Task: estimate the GLLB-SC result for half-Heusler SnPdHf (F$\bar{4}$3m, No. 216).
Answer: hole mass (harmonic mean over directions) 0.492 m_e